Calculated properties

crystal; system; method; log₁₀ of the forward rate constant kf (s⁻¹) at 200 °C; log₁₀ of the forward rate constant kf (s⁻¹) at 300 °C; log₁₀ of the forward rate constant kf (s⁻¹) at 400 °C; lg(k_rev/s⁻¹) at 300 °C, site-normalised, unit coverages
HCHO(ads) → HCO(ads) + H(ads) on Rh(111) at a PF3 precoverage of 3.0 nm⁻²; 1.01 nm² cell; harmonic transition-state theory on RPBE//rev-vdW-DF2; 12.3; 12.4; 12.6; 7.3